DFT-r2SCAN gives cubic V [#229] an a-axis lattice constant of 2.986 Å. In the lab, it shows a = 3.039 Å (bcc, 298 K).
N12 gives the (100) face of orthorhombic RhGeTe [#61] (slab thickness = 9.5 Å) (remark: doubtful: it includes the strain energy of another functional's geometry) a surface energy of 1.01 J m-2.
DFT-PBEsol gives Ti_Cu in tetragonal CuO [#131] (site fraction 1/16) (remark: doubtful) an energy of substitution of -4.05 eV.
HSEsol gives cubic RhThSb [#216] a calculated E_gap of 1.19 eV.
PET-OMat-S (machine-learned potential) gives monoclinic Cd₂MgTe₃ [#9] an atomic volume of 35.7 Å^3/atom.
DFT-HSE06 predicts that the (100) surface of Ta4WC5 [C2/m] (13.5 Å film) has a calculated E_gap of 0.00 eV.
DFT-PBEsol gives the (100) face of monoclinic Sc₅SiS₅ [#12] (slab thickness = 16.5 Å) a work function φ of 3.78 eV.
DFT-PBEsol predicts that the (010) face of monoclinic ordered HgSe₀.₂Te₀.₈ [#8] (slab thickness = 9.1 Å) (remark: doubtful: the cells may differ in a second way, such as a distortion that only some of them made, so their differences needn't come from the stated change) has an E_vac − E_VBM of 4.95 eV.